Calculated properties

Compound, Method, Formation energy [eV per atom], observed
1T-platinum disulfide, r2SCAN+rVV10, -0.4, formation enthalpy -108.8 kJ/mol